Calculated properties

tetradymite-type Bi2Te2Se in R-3m, rhombohedral | G₀W₀@HSE06 with spin-orbit coupling | E_inv (G0W0, negative for inverted bands): -0.33 eV | G0W0 class margin: 0.33 eV | lasting inversion energy E_inv at the G_0W_0 level: -0.33 eV
Sr3GeBr2 in Immm, orthorhombic | G₀W₀@HSE06 with spin-orbit coupling | E_inv (G0W0, negative for inverted bands): 0.75 eV | G0W0 class margin: 0.75 eV | lasting inversion energy E_inv at the G_0W_0 level: 0.75 eV
rocksalt tin monosulfide in Fm-3m, cubic | G₀W₀@HSE06 with spin-orbit coupling | E_inv (G0W0, negative for inverted bands): -0.41 eV | G0W0 class margin: 0.41 eV | lasting inversion energy E_inv at the G_0W_0 level: 0.00 eV
W7Mg3N12 in R-3, rhombohedral | G₀W₀@HSE06 with spin-orbit coupling | E_inv (G0W0, negative for inverted bands): -0.03 eV | G0W0 class margin: 0.03 eV
ordered InSb0.5As0.5 in P-4m2, tetragonal | G₀W₀@HSE06 with spin-orbit coupling | E_inv (G0W0, negative for inverted bands): 0.09 eV | G0W0 class margin: 0.09 eV | lasting inversion energy E_inv at the G_0W_0 level: 0.09 eV
LiGe in R-3m | G₀W₀@HSE06 with spin-orbit coupling | E_inv (G0W0, negative for inverted bands): -0.97 eV | G0W0 class margin: 0.97 eV | lasting inversion energy E_inv at the G_0W_0 level: -0.97 eV